Computed values

At the r2SCAN level, O3 Rh1 Tl1 [Pnma] shows a density of 10.10 g/cm³, an energy above competing phases of 58 meV/atom, a cohesive energy of 4.03 eV/atom and a states at Fermi level of 0.06 per eV per atom.